{"compound": "TcSrN3", "space_group": "C2/c", "method": "r2SCAN, averaged at 300 K, over all directions", "avg. m_h* [m₀]": 4.16}
{"compound": "InAsS3", "space_group": "Cmc21", "method": "MPB, on r2SCAN with the gap of HSE06", "remark": "the shortest wavelength that was tried", "shortest wavelength with anomalous dispersion in a waveguide [nm]": 992}
{"compound": "Li5Cu6P8O28", "space_group": "P-1", "method": "r2SCAN+U", "thermal-conductivity-weighted median phonon mean free path Λ_50 at 300 K (Boltzmann transport, r2SCAN with Hubbard U) [nm]": 14.9, "four-phonon contribution to the total scattering rate of heat-carrying phonons at 300 K (BTE, r2SCAN+U) [%]": 15.0}
{"compound": "CdMg5S6(11-21)", "space_group": "P31m", "method": "r2SCAN meta-GGA", "surface energy γ [J m⁻²]": 0.81}